DFT results

We ran r²SCAN on H in an interstitial position (H$_{\mathrm{i}}$) in Fe$_6$AlSi (space group Fm$\bar{3}$m) and found that its binding energy E$_b$ of one inserted H atom is -0.04 eV, its relaxation volume Ω$_{rel}$ of an interstitial hydrogen atom is 2.7 Å3, its total magnetic moment of the cell with one extra H atom relative to the pristine cell is 0.34 μB and its total moment difference M$_{tot}$(host) − M$_{tot}$(host + one H atom) is -0.34 μB. When H in an interstitial position (H$_{\mathrm{i}}$) in Ru$_4$ZnSi$_3$ (space group Im$\bar{3}$m) is calculated with r²SCAN, the binding energy E$_b$ of one inserted H atom is -0.79 eV, the relaxation volume Ω$_{rel}$ of an interstitial hydrogen atom is 5.5 Å3 and the total magnetic moment of the cell with one extra H atom relative to the pristine cell is 0.00 μB. We ran r²SCAN on interstitial H in beta-Y2Si2O7 (space group C2/m) and found that its binding energy E$_b$ of one inserted H atom is -2.45 eV, its relaxation volume Ω$_{rel}$ of an interstitial hydrogen atom is 1.9 Å3 and its total magnetic moment of the cell with one extra H atom relative to the pristine cell is 1 μB. We ran r²SCAN on H in an interstitial position (H$_{\mathrm{i}}$) in CoB (space group Cmcm) and found that its binding energy E$_b$ of one inserted H atom is -1.19 eV, its relaxation volume Ω$_{rel}$ of an interstitial hydrogen atom is 2.3 Å3 and its total magnetic moment of the cell with one extra H atom relative to the pristine cell is 0.07 μB. We ran r²SCAN on interstitial H in CaPd3 (space group Pm-3m) and found that its binding energy E$_b$ of one inserted H atom is 0.52 eV, its relaxation volume Ω$_{rel}$ of an interstitial hydrogen atom is 2.1 Å3 and its total magnetic moment of the cell with one extra H atom relative to the pristine cell is 0.00 μB. When H in an interstitial position (H$_{\mathrm{i}}$) in MnP-type RhSb is calculated with r²SCAN, the binding energy E$_b$ of one inserted H atom is -0.98 eV, the relaxation volume Ω$_{rel}$ of an interstitial hydrogen atom is 5.0 Å3 and the total magnetic moment of the cell with one extra H atom relative to the pristine cell is 0.00 μB. We ran r²SCAN on H in an interstitial position (H$_{\mathrm{i}}$) in Mg$_3$InTe$_4$ (space group Pm$\bar{3}$m) and found that its binding energy E$_b$ of one inserted H atom is -1.41 eV and its relaxation volume Ω$_{rel}$ of an interstitial hydrogen atom is 13.6 Å3. We ran r²SCAN on interstitial H in NiP2 (space group Pnnm) and found that its binding energy E$_b$ of one inserted H atom is -1.06 eV, its relaxation volume Ω$_{rel}$ of an interstitial hydrogen atom is 6.3 Å3 and its total magnetic moment of the cell with one extra H atom relative to the pristine cell is 0.00 μB. When H in an interstitial position (H$_{\mathrm{i}}$) in NiPd$_3$ (space group P4/nmm) is calculated with r²SCAN, the binding energy E$_b$ of one inserted H atom is 0.06 eV, the relaxation volume Ω$_{rel}$ of an interstitial hydrogen atom is 3.7 Å3, the total magnetic moment of the cell with one extra H atom relative to the pristine cell is -0.91 μB and the total moment difference M$_{tot}$(host) − M$_{tot}$(host + one H atom) is 0.91 μB. When H in an interstitial position (H$_{\mathrm{i}}$) in YNi (space group Cmcm) is calculated with r²SCAN, the binding energy E$_b$ of one inserted H atom is 0.54 eV, the relaxation volume Ω$_{rel}$ of an interstitial hydrogen atom is 2.8 Å3 and the total magnetic moment of the cell with one extra H atom relative to the pristine cell is 0.00 μB. When H in an interstitial position (H$_{\mathrm{i}}$) in Cu$_2$Au$_3$Al$_{12}$Si (space group C2/m) is calculated with r²SCAN, the binding energy E$_b$ of one inserted H atom is -0.79 eV, the relaxation volume Ω$_{rel}$ of an interstitial hydrogen atom is 4.4 Å3 and the total magnetic moment of the cell with one extra H atom relative to the pristine cell is 0.00 μB. When H in an interstitial position (H$_{\mathrm{i}}$) in Zr$_3$Os$_3$BP$_2$ (space group P$\bar{6}$2m) is calculated with PBEsol, the binding energy E$_b$ of one inserted H atom is -0.18 eV, the relaxation volume Ω$_{rel}$ of an interstitial hydrogen atom is 3.0 Å3 and the total magnetic moment of the cell with one extra H atom relative to the pristine cell is 0.00 μB. When H in an interstitial position (H$_{\mathrm{i}}$) in Cr$_3$MnFe$_4$Al$_8$Si$_8$ (space group Cmm2) is calculated with r²SCAN, the binding energy E$_b$ of one inserted H atom is -0.61 eV, the relaxation volume Ω$_{rel}$ of an interstitial hydrogen atom is 4.5 Å3 and the total magnetic moment of the cell with one extra H atom relative to the pristine cell is 1 μB. We ran r²SCAN on H in an interstitial position (H$_{\mathrm{i}}$) in Ni$_8$GaAl (space group P6$_3$/mmc) and found that its binding energy E$_b$ of one inserted H atom is 0.17 eV, its relaxation volume Ω$_{rel}$ of an interstitial hydrogen atom is 2.0 Å3, its total magnetic moment of the cell with one extra H atom relative to the pristine cell is -1.1 μB and its total moment difference M$_{tot}$(host) − M$_{tot}$(host + one H atom) is 1.10 μB. We ran r2SCAN+rVV10 on H in an interstitial position (H$_{\mathrm{i}}$) in InMo$_3$Te$_3$ (space group P6$_3$/m) (remark: sensitive to the k-mesh, may include the filling of a band) and found that its binding energy E$_b$ of one inserted H atom is -0.45 eV. We ran r²SCAN on H in an interstitial position (H$_{\mathrm{i}}$) in NdMgNi$_4$ (space group F$\bar{4}$3m) (remark: 4f moments left out) and found that its binding energy E$_b$ of one inserted H atom is 0.35 eV, its relaxation volume Ω$_{rel}$ of an interstitial hydrogen atom is 4.4 Å3 and its total magnetic moment of the cell with one extra H atom relative to the pristine cell is -0.64 μB. When H in an interstitial position (H$_{\mathrm{i}}$) in La$_2$PtGe (space group P2$_1$/m) is calculated with r²SCAN, the binding energy E$_b$ of one inserted H atom is 0.55 eV, the relaxation volume Ω$_{rel}$ of an interstitial hydrogen atom is -0.8 Å3 and the total magnetic moment of the cell with one extra H atom relative to the pristine cell is 0.00 μB. We ran r²SCAN on H in an interstitial position (H$_{\mathrm{i}}$) in Zr$_2$TiN$_4$ (space group Fd$\bar{3}$m) (remark: may include the filling of a band) and found that its binding energy E$_b$ of one inserted H atom is -0.15 eV. When H in an interstitial position (H$_{\mathrm{i}}$) in HfTiN$_2$ (space group P6$_3$/mmc) is calculated with r²SCAN, the binding energy E$_b$ of one inserted H atom is -1.07 eV, the relaxation volume Ω$_{rel}$ of an interstitial hydrogen atom is 2.3 Å3 and the total magnetic moment of the cell with one extra H atom relative to the pristine cell is 0.00 μB. When interstitial H in Ni9Ir2Zn (space group P-3m1) is calculated with r²SCAN, the binding energy E$_b$ of one inserted H atom is -0.17 eV, the relaxation volume Ω$_{rel}$ of an interstitial hydrogen atom is 1.5 Å3, the total magnetic moment of the cell with one extra H atom relative to the pristine cell is -1.04 μB and the total moment difference M$_{tot}$(host) − M$_{tot}$(host + one H atom) is 1.04 μB. We ran r²SCAN on H in an interstitial position (H$_{\mathrm{i}}$) in MnFeGe (space group P$\bar{6}$2m) and found that its binding energy E$_b$ of one inserted H atom is -0.18 eV, its relaxation volume Ω$_{rel}$ of an interstitial hydrogen atom is 0.8 Å3, its total magnetic moment of the cell with one extra H atom relative to the pristine cell is -0.87 μB and its total moment difference M$_{tot}$(host) − M$_{tot}$(host + one H atom) is 0.87 μB. When H in an interstitial position (H$_{\mathrm{i}}$) in W$_2$Be$_3$Si (space group P4$_3$32) is calculated with r²SCAN, the binding energy E$_b$ of one inserted H atom is -1.40 eV, the relaxation volume Ω$_{rel}$ of an interstitial hydrogen atom is 3.0 Å3 and the total magnetic moment of the cell with one extra H atom relative to the pristine cell is 0.00 μB. We ran r²SCAN on interstitial H in Tb2C2Te (space group C2/c) (remark: 4f moments left out) and found that its binding energy E$_b$ of one inserted H atom is -0.28 eV, its relaxation volume Ω$_{rel}$ of an interstitial hydrogen atom is 3.2 Å3 and its total magnetic moment of the cell with one extra H atom relative to the pristine cell is 0.00 μB. When H in an interstitial position (H$_{\mathrm{i}}$) in La$_4$Pd$_3$Cu (space group Pmm2) is calculated with r²SCAN (remark: in a cell of 16 atoms), the binding energy E$_b$ of one inserted H atom is 0.82 eV and the relaxation volume Ω$_{rel}$ of an interstitial hydrogen atom is -0.3 Å3. When H in an interstitial position (H$_{\mathrm{i}}$) in Fe$_3$RuPd$_{12}$ (space group P4/mmm) is calculated with r²SCAN, the binding energy E$_b$ of one inserted H atom is -0.15 eV, the relaxation volume Ω$_{rel}$ of an interstitial hydrogen atom is 3.1 Å3, the total magnetic moment of the cell with one extra H atom relative to the pristine cell is 0.05 μB and the total moment difference M$_{tot}$(host) − M$_{tot}$(host + one H atom) is -0.05 μB. When H in an interstitial position (H$_{\mathrm{i}}$) in RuOsSi$_2$ (space group P2$_1$) is calculated with r²SCAN (remark: may include the filling of a band), the binding energy E$_b$ of one inserted H atom is -1.17 eV. We ran r²SCAN on H in an interstitial position (H$_{\mathrm{i}}$) in TaOsIrZn (space group P4$_2$/mmc) and found that its binding energy E$_b$ of one inserted H atom is -0.76 eV, its relaxation volume Ω$_{rel}$ of an interstitial hydrogen atom is 3.5 Å3 and its total magnetic moment of the cell with one extra H atom relative to the pristine cell is 0.00 μB. When H in an interstitial position (H$_{\mathrm{i}}$) in Mg$_2$Ti$_6$C$_7$ (space group Fm$\bar{3}$m) is calculated with r²SCAN, the binding energy E$_b$ of one inserted H atom is 1.12 eV, the relaxation volume Ω$_{rel}$ of an interstitial hydrogen atom is -0.3 Å3 and the total magnetic moment of the cell with one extra H atom relative to the pristine cell is 0.01 μB. When H in an interstitial position (H$_{\mathrm{i}}$) in VMoTc$_2$ (space group Fm$\bar{3}$m) is calculated with r²SCAN, the binding energy E$_b$ of one inserted H atom is -0.70 eV, the relaxation volume Ω$_{rel}$ of an interstitial hydrogen atom is 3.1 Å3 and the total magnetic moment of the cell with one extra H atom relative to the pristine cell is 0.79 μB.